Simulation summary

Q: What does GAM give for a potassium-on-strontium substitution in tetragonal strontium orthostannate (Sr₂SnO₄) (P4₂/ncm, no. 138) (substituted fraction x = 1/8)?
A: The net spin magnetisation per cell is 1 μ_B and the maximum site-projected spin moment is 0.153 μ_B.

Q: What does HSE give for the (10-10) surface of hexagonal BeSTe₂Zn₂ (P6₃mc, no. 186) (10.4 Å slab)?
A: The average nearest-neighbour interatomic distance is 2.348 angstrom, the extent of the slab's atomic coordinates along the surface normal is 9.123 angstrom and the closest atom–atom distance is 1.949 angstrom.

Q: What does r²SCAN give for a phosphorus-on-nitrogen substitution (site 1 of 8) in monoclinic ordered In₀.₁₂₅Ga₀.₆₂₅Al₀.₂₅N (Cm, no. 8) (substituted fraction x = 1/16)?
A: The lattice parameter a is 21.82 angstrom, the b-axis length is 3.245 angstrom, the unit cell dimension c is 5.657 angstrom, the average distance from the impurity site to the 4 nearest atoms is 2.229 angstrom and the relative change in volume per atom is 4.121 %.

Task: estimate the GGA-PBEsol result for NaCaClBr2 (Cmcm).
Answer: bulk modulus 23 GPa

Task: estimate the rVV10 result for P substituting for Te (site 2 of 7) in HfPd3Te7Se (P3m1) (1 in 21).
Answer: substitution energy 0.70 eV

Task: estimate the r²SCAN result for the (100) surface of Sr4SbTe2Cl (I4/mmm) (16.3 Å film).
Answer: conduction band minimum below the vacuum level 2.33 eV

Task: estimate the r²SCAN result for a vanadium-on-indium substitution in B2 InPd (substituted fraction x = 1/16) (remark: doubtful).
Answer: substitution energy 0.93 eV

Q: What does HSE give for Cd substituting for Al in Ag2Zn3Al2 (C2/m) (1 in 8) (remark: doubtful: it includes the strain energy of another functional's geometry)?
A: The substitution energy is 0.09 eV.

Task: estimate the r2SCAN-L result for a neutral Mg-on-La antisite in CaMg6La (P-6m2) (48-atom cell).
Answer: mean density of states in a window of roughly ±0.4 eV centred on EF 0.703 states/eV per atom

Q: What does LDA give for Ag4Cu4Ti2SeS7 (Cm) (middle pair)?
A: The calculated largest spacing between adjacent energy levels near the Fermi level is 1.142 eV and the calculated occupied-unoccupied gap is 1.142 eV.

Q: What does AM05 give for the (110) surface of tetragonal AuMgY₂ (P4/mmm, no. 123) (5.2 Å slab)?
A: The mean density of states in a window of roughly ±0.2 eV centred on EF is 1.231 states/eV per atom.

Q: What does LDA give for the (110) surface of tetragonal ordered Rb₀.₅K₀.₅Br₀.₅I₀.₅ (P4/mmm, no. 123) (3.5 Å slab) (remark: doubtful: it includes the strain energy of another functional's geometry)?
A: The surface energy per unit area is 0.17 J m-2.